Calculated properties

gaseous Sb(SH)2⁻ (anion of: bis(sulfanyl)antimony) was studied in ωB97M-V//ωB97X-D3(BJ), where its spin multiplicity of the lowest electronic state equals 1.

Within r²SCAN, a Ga atom (bonded to 4 O at 1.82 to 1.91 Å) in amorphous indium gallium zinc oxide with an atomic ratio of In:Ga:Zn = 2:3:1 (melt-quench model no. 2, without defects) (remark: such values missed their lab check; a learned potential made the glass) is found to have a ⁷¹Ga quadrupole coupling C_Q (eQV_zz/h) of -18.6 MHz and a quadrupolar asymmetry of 0.21.

A Ga atom (bonded to 4 O at 1.80 to 1.92 Å) in melt-quenched amorphous InGaZnO4 (quench rate 270 K/ps) (melt-quench model no. 3, without defects) was studied in LAK on r2SCAN geometries (remark: such values missed their lab check; a learned potential made the glass), where its ⁷¹Ga quadrupole coupling C_Q (eQV_zz/h) equals 19.8 MHz.

Within HISS, a Si DB (back bonds: 2 Si, 1 O) + Cl near the HfO2/Si(001) interface (at a depth of 0.6 Å in Si, measured from interface 2 between its lower (001) face and HfO2) (remark: one site in one model; shallow levels aren't counted; a lower structure may be missing) is found to have a single stable charge state over the full range of E_F in the Si gap of 0.00 e.

Within rev-vdW-DF2//r2SCAN+rVV10, bis(ethylcyclopentadienyl)ruthenium adsorbed on a full inhibitor layer of trimethoxy(propyl)silane (bound by Si(nPr)(OMe)3 + H* → SiC5H13O2* + CH4O; 2.0 per nm²), less one molecule per cell, on amorphous TiO2 with 4.1 OH per nm² (1.46 nm² cell) (remark: not checked against measurements; one patch of a glass that a learned potential made) is found to have an adsorption energy for molecular (undissociated) adsorption, negative if favourable of -0.84 eV.

The reaction O-H* + Ru(cymene)(chd) → O-Ru(cymene)(chd·H)* (Ru(cymene)(chd) = (1,3-cyclohexadiene)(p-cymene)ruthenium) on non-crystalline SiO2 with 4.1 surface OH groups per square nanometer (surface cell area 1.45 nm², p = 10 Pa) was studied in transition-state theory on rev-vdW-DF2//r2SCAN+rVV10 (remark: this method missed its lab check on sticking probabilities; a lower path may exist; one patch of a glass that a learned potential made; the product can fall back, so it assumes a further step that takes 1 s; the saddle may be that of another motion; the slab has a lower form), where its log10(net TOF / s⁻¹) at 150 °C, without competing reactions equals -5.7, its log10(net TOF / s⁻¹) at 250 °C, without competing reactions equals -7.7, its log10(net TOF / s⁻¹) at 350 °C, without competing reactions equals -9.1 and its log10(net TOF / s⁻¹) at 450 °C, without competing reactions equals -10.1.

F adatom on Mo(321) precovered with 16.2 Si atoms per nm² (1.11 nm² surface supercell) was studied in rev-vdW-DF2 (remark: the surface itself rearranges), where its nearest-neighbour F_ads–Si_surf distance equals 1.62 angstrom.

Within RPBE//rev-vdW-DF2, *SiH2Cl → *SiHCl + *H on t-MoSi2(112) (tetragonal phase, Si-terminated) (remark: not checked against measurements) is found to have a surface reaction energy ΔE, each adsorbate in its own cell of -0.21 eV.

the reaction SiH3I* → SiH3* + I* on Si-terminated MnP-type RhSi(011) (axes b < a < c) was studied in rev-vdW-DF2 (remark: this method missed its lab check; a pose with a barely broken bond is lower; no saddle was found on the path), where its ΔE_max of the proposed path vs. adsorbed reactant equals 0.28 eV.

Within HSE06 ΔSCF, a Si atom (bonded to 4 O at 1.60 to 1.63 Å; 5.1 Å into the amorphous SiO2 from the interface) in a stack of amorphous SiO2 film on a β-Ga2O3(010) substrate (remark: atoms' shifts narrowly missed their lab check; one small model of the interface; the frozen core made Si's shifts 12% too large in test molecules) is found to have a ΔE_B(Si 2p) referenced to the average line position inside the a-SiO2 layer of 0.17 eV.

Within r²SCAN, the Σ77 (8-23)[11-2] symmetric tilt grain boundary in CsCl-type RhAl is found to have a shortest Al-Al contact of 2.54 angstrom, a shortest Al–Rh interatomic distance of 2.38 angstrom and a shortest Rh-Rh contact of 2.46 angstrom.

Within HSE06 on r2SCAN geometries, an O atom (neighbours In at 2.14 Å (which has 6 O), In at 2.21 Å (5 O), In at 2.27 Å (5 O), In at 2.36 Å (5 O); 1.92 Å from the defect) at an O vacancy (charge +2; the missing O was bonded to 2 In and 1 Zn; nearest metals In at 1.9 Å, Zn at 2.0 Å, In at 2.2 Å, In at 3.0 Å and In at 3.2 Å) in amorphous In-Zn-O with In:Zn = 5:1 (remark: such values missed their lab check; a learned potential made the glass; the structure isn't a minimum in HSE06) is found to have a C_Q(¹⁷O) of -1.77 MHz and a quadrupolar asymmetry of 0.27.

Within collision-limit rate theory on ωB97M-V//ωB97X-D3(BJ), the ligand redistribution MoBr4(g) + AlCl3(g) → MoBr3Cl(g) + AlBrCl2(g) (remark: not checked against measurements; no saddle was found, and the real rate may be far lower) is found to have an upper limit to log10 of the reaction efficiency k/k_coll at 100 °C (high-pressure limit) of -0.2, an upper limit to log10 of the reaction efficiency k/k_coll at 200 °C (high-pressure limit) of -0.1, an upper limit to log10 of the reaction efficiency k/k_coll at 300 °C (high-pressure limit) of -0.1 and an upper limit to log10 of the reaction efficiency k/k_coll at 400 °C (high-pressure limit) of -0.1.

Within HSE06-D3(BJ)//r2SCAN+rVV10, the reaction Cu* + I* + 2 CO(g) → Cu vacancy + CuI(CO)2(g) at a top Cu atom (originally bonded to 3 I) on CuI (110) surface (surface unit cell of 1.52 nm²) (remark: not checked against measurements; includes a rearrangement of the surface; the vacancy's form may be peculiar to r2SCAN+rVV10) is found to have a total reaction energy per atom removed of 2.31 eV.

Within HSE, zinc on the indium site in bixbyite In2O3 (space group #206) (S = 1/2 center of charge 0 and roughly C2 symmetry, on the In site coordinated by 6 O at 2.19 Å on average) (remark: a lower, rearranged state exists) is found to have a sum of In atomic spin populations of -0.03 electrons, a sum of O atomic spin populations of 1.02 electrons and a sum of Zn atomic spin populations of 0.01 electrons.

Brittle cleavage along a (111) sheet of Ge solutes occupying Ag lattice sites in Ag (space group #225) (3.42 Ge atoms/nm² (1 per 4 primitive surface cells), charge-neutral supercell, cleaved between atomic layers 2.37 Å apart) was studied in RPBE on rescaled r2SCAN geometries (remark: not checked against measurements), where its relaxed W_sep (total for the two surfaces) equals 1.036 J m-2.